[r2SCAN with HSE06's shift] silicon magnesium oxynitride glass (Si0.88Mg0.12O1.391N0.326) (remark: a learned potential made the glass): calculated Tauc optical gap = 5.93 eV, refractive index (633 nm) = 1.605
[r2SCAN with HSE06's shift] Ge–Te–Se glass (41 at.% Ge, 30 at.% Te and 29 at.% Se) (remark: a learned potential made the glass; this method failed a lab check: Tauc gap, between like materials): calculated Tauc optical gap = 0.523 eV
[r2SCAN with HSE06's shift] aluminum hafnium oxynitride glass (Al0.54Hf0.46O1.237N0.329) (remark: a learned potential made the glass): calculated Tauc optical gap = 4.55 eV, refractive index (633 nm) = 2.030
[r2SCAN with HSE06's shift] AlSiOx glass (Al:Si = 91:9) (remark: a learned potential made the glass): calculated Tauc optical gap = 5.64 eV, refractive index (633 nm) = 1.679
[r2SCAN with HSE06's shift] Ge–Te–S glass (14 at.% Ge, 62 at.% Te and 24 at.% S) (remark: a learned potential made the glass; this method failed a lab check: Tauc gap, between like materials): calculated Tauc optical gap = 0.683 eV
[r2SCAN with HSE06's shift] germanium titanium oxide glass (Ti/(Ge+Ti) = 0.22) (remark: a learned potential made the glass): calculated Tauc optical gap = 4.92 eV, refractive index (633 nm) = 1.737
[r2SCAN with HSE06's shift] Hf0.51Al0.34La0.15Ox glass (remark: a learned potential made the glass): calculated Tauc optical gap = 5.74 eV, refractive index (633 nm) = 1.970
[r2SCAN with HSE06's shift] amorphous Zr37Ta31La24Si8 oxide (remark: a learned potential made the glass): calculated Tauc optical gap = 5.07 eV, refractive index (633 nm) = 2.063